| crystal | symmetry | case | functional | remark | anisotropic component (A∥ − A_iso)/2 of the ⁹¹Zr hyperfine tensor [MHz] |
|---|---|---|---|---|---|
| m-zirconium oxide | - | Zr interstitial, charge -1, spin 1/2, about C1 symmetry, nucleus: Zr with 7 O at 2.04 to 2.29 Å, 3.37 Å from the atom with the most spin | r2SCAN on HSE06 geometries | hardly checked against measurements for such a metal; the orbital term is left out, and may be large; the isotropic part lacks core polarization; in a test radical the isotropic part was over 25% off the all-electron value | -0.33 |
| HfZrO4 | Pc | vacancy of O, polar orthorhombic phase, Hf and Zr in alternate (001) planes, charge -1, spin 1/2, on the O site with 2 Hf and 2 Zr at a mean 2.19 Å, about C1 symmetry, nucleus: Zr with 6 O at 2.10 to 2.26 Å, 3.33 Å from the atom with the most spin | DD-PBE0 on HSE06 geometries | hardly checked against measurements for such a metal; the orbital term is left out, and may be large; the isotropic part lacks core polarization | -6.71 |
| zirconium(IV) silicate | I4_1/amd, no. 141 | Si vacancy defect, charge -3, spin 1/2, about Cs symmetry, nucleus: Zr with 8 O at 2.06 to 2.27 Å, 2.06 Å from the atom with the most spin | r2SCAN on HSE06 geometries | this charge is never the stable one; the isotropic part lacks core polarization; in a test radical the isotropic part was over 25% off the all-electron value | -2.88 |